{"compound": "Hf3NiZn2Al3", "space_group": "P-62m, no. 189", "method": "r2SCAN", "mean Bader effective charge Q_B of Hf [e]": 1.41, "mean Bader effective charge Q_B of Ni [e]": -3.04, "mean Bader effective charge Q_B of Zn [e]": -2.14, "mean Bader effective charge Q_B of Al [e]": 1.03}
{"compound": "CoCr3P6Te2O24", "space_group": "P1, no. 1", "method": "r2SCAN+U", "mean Bader effective charge Q_B of Co [e]": 1.47, "mean Bader effective charge Q_B of Cr [e]": 2.02, "mean Bader effective charge Q_B of P [e]": 3.88, "mean Bader effective charge Q_B of Te [e]": 2.19, "mean Bader effective charge Q_B of O [e]": -1.47}
{"compound": "InGaS3", "space_group": "Cmc21, no. 36", "method": "r2SCAN+rVV10", "mean Bader effective charge Q_B of In [e]": 1.46, "mean Bader effective charge Q_B of Ga [e]": 1.31, "mean Bader effective charge Q_B of S [e]": -0.92}
{"compound": "C10H20N2O8", "space_group": "Pc, no. 7", "method": "r2SCAN+rVV10", "mean Bader effective charge Q_B of C [e]": 0.67, "mean Bader effective charge Q_B of H [e]": 0.28, "mean Bader effective charge Q_B of O [e]": -1.25, "mean Bader effective charge Q_B of N [e]": -1.14}